Relaxed structures from a DFT study of O on As's site next to Sn on Ga's site in GaAs (F-43m)

They can include metastable forms, forms that only their symmetry keeps from distorting, and reference structures, such as a clean host or a free molecule. Many lattices were held, and may come from another functional. Learned potentials proposed many of the starting structures, and made any amorphous part.

A supercell with the defect (107 As, 107 Ga, 1 O and 1 Sn atoms, charge +1, net moment 1 μB), relaxed in HSE06:
216
Lattice="0 0 -17.0037 17.0042 0 0 0 -17.0043 0" pbc="T T T"
Ga 14.117 -14.117 -16.951
Ga 11.318 -11.318 -17
As 1.418 -4.157 -15.699
As 4.157 -1.417 -15.7
As 7.081 -15.591 -15.591
As 12.721 -15.574 -15.575
As 4.256 -12.755 -15.591
As 9.903 -12.745 -15.589
As 15.574 -12.721 -15.575
As 1.418 -9.915 -15.588
As 7.078 -9.913 -15.593
As 12.745 -9.903 -15.589
As 4.243 -7.075 -15.6
As 9.913 -7.078 -15.593
As 15.591 -7.082 -15.59
As 12.754 -4.256 -15.591
As 7.075 -4.243 -15.6
As 9.915 -1.418 -15.588
As 1.456 -15.499 -15.497
As 15.498 -1.456 -15.497
Ga 5.671 -14.173 -14.172
Ga 11.309 -14.154 -14.154
Ga 2.832 -11.336 -14.177
Ga 8.492 -11.328 -14.168
Ga 14.154 -11.309 -14.153
Ga 0.004 -8.494 -14.171
Ga 5.661 -8.496 -14.175
Ga 11.328 -8.492 -14.168
Ga 8.496 -5.661 -14.175
Ga 14.173 -5.671 -14.172
Ga 2.832 -5.609 -14.233
Ga 0.017 -2.85 -14.162
Ga 5.608 -2.832 -14.233
Ga 11.336 -2.832 -14.177
Ga 2.85 -0.017 -14.162
Ga 8.493 -0.004 -14.171
Ga 14.118 -16.951 -14.117
Ga 16.951 -14.118 -14.117
As 4.256 -15.592 -12.755
As 7.08 -12.753 -12.753
As 4.248 -9.92 -12.76
As 9.916 -9.916 -12.754
As 7.084 -7.084 -12.759
As 12.753 -7.08 -12.753
As 1.425 -7.049 -12.791
As 15.592 -4.256 -12.755
As 4.24 -4.24 -12.771
As 9.92 -4.248 -12.76
As 1.414 -1.415 -12.752
As 7.048 -1.425 -12.791
As 9.903 -15.589 -12.745
As 15.574 -15.574 -12.721
As 1.419 -12.734 -12.734
As 12.744 -12.744 -12.744
As 15.589 -9.903 -12.745
As 12.735 -1.419 -12.734
Ga 2.832 -8.49 -11.357
Ga 5.665 -5.665 -11.351
Ga 8.489 -2.832 -11.357
Ga 11.318 -17 -11.318
Ga 2.832 -14.179 -11.336
Ga 8.492 -14.169 -11.328
Ga 14.154 -14.154 -11.308
Ga 5.662 -11.336 -11.336
Ga 11.328 -11.328 -11.328
Ga 17 -11.318 -11.318
Ga 8.5 -8.5 -11.337
Ga 14.169 -8.492 -11.328
Ga 0.006 -5.671 -11.338
Ga 11.336 -5.662 -11.336
Ga 2.834 -2.834 -11.335
Ga 14.179 -2.832 -11.336
Ga 0.001 -0.001 -11.324
Ga 5.671 -0.006 -11.338
As 1.418 -15.589 -9.915
As 7.078 -15.593 -9.914
As 12.744 -15.589 -9.903
As 4.248 -12.76 -9.92
As 9.915 -12.753 -9.916
As 15.589 -12.744 -9.903
As 1.425 -9.909 -9.909
As 7.085 -9.922 -9.922
As 12.753 -9.916 -9.916
As 4.253 -7.088 -9.933
As 9.922 -7.085 -9.922
As 15.592 -7.078 -9.914
As 1.419 -4.252 -9.921
As 7.088 -4.253 -9.933
As 12.76 -4.248 -9.92
As 4.252 -1.419 -9.921
As 9.908 -1.425 -9.91
As 15.589 -1.418 -9.915
Ga 0.003 -14.172 -8.493
Ga 5.66 -14.176 -8.494
Ga 11.328 -14.169 -8.491
Ga 2.832 -11.358 -8.489
Ga 8.499 -11.338 -8.499
Ga 14.169 -11.328 -8.491
Ga 0.004 -8.493 -8.493
Ga 5.668 -8.509 -8.508
Ga 11.338 -8.499 -8.499
Ga 2.838 -5.677 -8.514
Ga 8.509 -5.668 -8.508
Ga 14.176 -5.66 -8.494
Ga 0.009 -2.833 -8.501
Ga 5.677 -2.838 -8.514
Ga 11.358 -2.831 -8.489
Ga 2.833 -0.009 -8.501
Ga 8.493 -0.004 -8.493
Ga 14.172 -0.003 -8.493
As 4.242 -15.6 -7.075
As 9.912 -15.592 -7.078
As 15.591 -15.591 -7.082
As 7.083 -12.759 -7.084
As 12.752 -12.752 -7.081
As 4.252 -9.933 -7.088
As 9.922 -9.922 -7.085
As 15.592 -9.912 -7.078
As 1.425 -7.076 -7.076
As 7.095 -7.095 -7.096
As 12.759 -7.083 -7.084
As 4.271 -4.272 -7.111
As 9.933 -4.252 -7.089
As 15.6 -4.242 -7.075
As 1.422 -1.422 -7.08
As 7.076 -1.425 -7.076
As 1.425 -12.79 -7.049
As 12.79 -1.425 -7.049
Ga 8.494 -14.175 -5.66
Ga 14.172 -14.172 -5.671
Ga 5.665 -11.351 -5.665
Ga 0.005 -11.338 -5.671
Ga 11.336 -11.336 -5.662
Ga 2.837 -8.515 -5.676
Ga 8.509 -8.509 -5.668
Ga 14.175 -8.494 -5.66
Ga 0.003 -5.659 -5.658
Ga 5.682 -5.681 -5.681
Ga 11.351 -5.665 -5.665
Ga 2.862 -2.862 -5.703
Ga 8.515 -2.837 -5.677
Ga 0.001 -0.001 -5.664
Ga 5.659 -0.003 -5.658
Ga 11.338 -0.005 -5.671
Ga 2.831 -14.234 -5.608
Ga 14.234 -2.831 -5.608
As 12.754 -15.591 -4.257
As 15.591 -12.754 -4.257
As 1.418 -9.921 -4.252
As 7.088 -9.933 -4.253
As 4.271 -7.111 -4.272
As 9.933 -7.088 -4.253
As 1.467 -4.256 -4.255
As 7.111 -4.271 -4.272
As 4.256 -1.467 -4.255
As 9.921 -1.418 -4.252
As 1.419 -15.699 -4.157
As 7.074 -15.599 -4.242
As 4.24 -12.771 -4.24
As 9.919 -12.759 -4.249
As 12.759 -9.919 -4.249
As 15.599 -7.074 -4.242
As 12.771 -4.24 -4.24
As 15.699 -1.419 -4.156
Ga 0.016 -14.162 -2.851
Ga 2.862 -5.704 -2.861
Ga 5.704 -2.862 -2.861
Ga 14.162 -0.016 -2.851
Ga 5.607 -14.234 -2.831
Ga 11.336 -14.177 -2.832
Ga 8.489 -11.357 -2.831
Ga 2.833 -11.337 -2.833
Ga 14.177 -11.336 -2.832
Ga 0.008 -8.502 -2.834
Ga 5.677 -8.515 -2.837
Ga 11.357 -8.489 -2.831
Ga 8.515 -5.677 -2.837
Ga 14.234 -5.607 -2.83
Ga 11.337 -2.833 -2.833
Ga 8.501 -0.009 -2.834
Ga 0.287 -2.743 -2.742
Ga 2.743 -0.287 -2.742
O 1.763 -1.763 -1.759
As 15.497 -15.498 -1.457
As 4.257 -4.257 -1.467
As 4.155 -15.7 -1.418
As 9.915 -15.588 -1.418
As 1.414 -12.753 -1.414
As 7.048 -12.791 -1.425
As 12.733 -12.734 -1.42
As 4.252 -9.922 -1.419
As 9.908 -9.908 -1.425
As 15.588 -9.915 -1.418
As 1.423 -7.081 -1.423
As 7.076 -7.076 -1.425
As 12.791 -7.048 -1.425
As 9.922 -4.252 -1.419
As 15.7 -4.156 -1.417
As 7.081 -1.423 -1.423
As 12.753 -1.414 -1.414
Ga 2.744 -2.744 -0.285
Ga 2.85 -14.162 -0.015
Ga 8.494 -14.172 -0.003
Ga 0.001 -11.325 -0.001
Ga 5.671 -11.339 -0.005
Ga 2.834 -8.502 -0.008
Ga 8.493 -8.493 -0.004
Ga 14.172 -8.494 -0.003
Ga 0.001 -5.667 -0.002
Ga 5.66 -5.66 -0.003
Ga 11.338 -5.671 -0.005
Ga 8.502 -2.834 -0.008
Ga 14.162 -2.85 -0.015
Sn 0.047 -0.047 -0.047
Ga 5.666 -0.001 -0.002
Ga 11.325 -0.001 -0.001
